When the reaction SiC* → C* + Si* on Si-terminated PtSi(011) (axes b < a < c) is calculated with rev-vdW-DF2 (remark: this method missed its lab check), the E$_{a}$ from the adsorbed reactant is 1.21 eV.
When the reaction Mo(cyclo[CCHCHCHCHCH])* → Mo* + cyclo[CCHCHCHCHCH]* on Mo(110) is calculated with r2SCAN+rVV10//rev-vdW-DF2 (remark: the same calculation in rev-vdW-DF2 missed its lab check), the E$_{a}$ from the adsorbed reactant is 0.64 eV.
We ran optB88-vdW//rev-vdW-DF2 on AlH* dissociation to Al* and H* on the W(110) surface (remark: the same calculation in rev-vdW-DF2 missed its lab check) and found that its E$_{a}$ from the adsorbed reactant is 0.06 eV.
When the reaction Ti(CH3CH(CH2)CH3)CpCl2* → Ti(CH3C(CH2)CH3)CpCl2* + H* on Al-terminated γ-TiAl(110) is calculated with rev-vdW-DF2 (remark: this method missed its lab check; the barrier may be too low, as DFT didn't follow the whole path; the barrier may be far too high, as the path may not begin at the reactant's lowest pose), the E$_{a}$ from the adsorbed reactant is 0.96 eV.
When Si(CH₃)(CHCH₂)* dissociation into SiCH₃* and CH₂CH* on Cu(111) is calculated with RPBE//rev-vdW-DF2 (remark: the saddle has no imaginary mode on a rigid slab), the E$_{a}$ from the adsorbed reactant is 0.69 eV.
When the surface reaction TiHNCl_ads → TiHN_ads + Cl_ads on TiN(100), N/Ti termination is calculated with r2SCAN+rVV10//rev-vdW-DF2 (remark: the same calculation in rev-vdW-DF2 missed its lab check), the E$_{a}$ from the adsorbed reactant is 1.44 eV.
We ran RPBE//rev-vdW-DF2 on the reaction CH3C(CH2)CHC(CH3)CH2O* → dmpd* + O* on Ru(0001) (dmpd: 2,4-dimethylpentadienyl) and found that its E$_{a}$ from the adsorbed reactant is 0.68 eV.
When the reaction Ti(CH3)2(Cp)* → Ti(CH3)2* + (Cp)* on Si-terminated C54-TiSi2(111) is calculated with rev-vdW-DF2 (remark: this method missed its lab check; the path may rise further; only an estimate, as no saddle converged), the E$_{a}$ from the adsorbed reactant is 1.10 eV.
When the carbon-depositing step CCN* → CN* + C* on the (111) face of iridium is calculated with optB88-vdW//rev-vdW-DF2 (remark: the same calculation in rev-vdW-DF2 missed its lab check), the E$_{a}$ from the adsorbed reactant is 1.28 eV.
When SiH$_{2}$Cl* dissociation to SiHCl* and H* on Mo/Si-terminated t-MoSi$_{2}$(110) is calculated with rev-vdW-DF2 (remark: this method missed its lab check), the E$_{a}$ from the adsorbed reactant is 0.24 eV.
We ran r2SCAN+rVV10//rev-vdW-DF2 on *CH$_{2}$CH → *CH$_{2}$ + *CH on the Al-terminated (110) facet of Al$_{3}$Ti (remark: the same calculation in rev-vdW-DF2 missed its lab check) and found that its E$_{a}$ from the adsorbed reactant is 0.92 eV.
When the surface reaction CH$_{3}$CH_ads → CH$_{2}$CH_ads + H_ads on CoSi(100), Co/Si termination is calculated with rev-vdW-DF2 (remark: this method missed its lab check), the E$_{a}$ from the adsorbed reactant is 0.26 eV.